{"compound": "electron-impact ion-pair formation from gas-phase GeClBr2 giving GeBr2⁺ and Cl⁻", "method": "r²SCAN-D4//ωB97X-D3(BJ)", "remark": "not checked against measurements", "thermochemical threshold Eth(0 K) [eV]": 8.15}
{"compound": "reaction WCl5(SH)(g) + e⁻ → WCl5⁺(g) + SH(g) + 2e⁻", "method": "r²SCAN-D4//ωB97X-D3(BJ)", "remark": "not checked against measurements", "thermochemical threshold Eth(0 K) [eV]": 9.94}